Calculated properties

β-Ga2O3 (C2/m) with Ta on 4.17% of the Ga sites (1.6×10²¹ cm⁻³) (periodic array of neutral dopants, site beside 6 O, at the undoped r2SCAN lattice, site symmetry m, no spin-orbit coupling) was studied in r2SCAN (remark: not checked against measurements), where its mean energy of the lowest majority-spin Ta d level in the conduction band (above the valence band edge) equals 3.47 eV, its bottom of the lowest majority-spin Ta d level in the conduction band (above the valence band edge) equals 3.23 eV, its top of the lowest majority-spin Ta d level in the conduction band (above the valence band edge) equals 3.55 eV, its filling of the lowest majority-spin Ta d level in the conduction band equals 100 % and its share on Ta of the lowest majority-spin Ta d level in the conduction band equals 74 %.